We ran HSE06 ΔSCF on r²SCAN+rVV10 geometries on a surface Hf atom (bonded to 6 O, and to F of the adsorbate; 1.1 Å below the adsorbate-free surface's top heavy atom; one of 3 alike) beside reacted TaF5 (split into F4Ta (on Hf and O) and F (on Hf)) on bare monoclinic HfO2(-111) (coverage 0.76 per nm²) (remark: its lab check passed, but had no case like this; its calibration, in a metal, may not carry over; other products may be lower; less sure for a transition metal in a compound) and found that its Hf 4f7/2 binding energy (referenced to the vacuum level of the adsorbate-free surface, calibrated to one measured line) is 21.62 eV.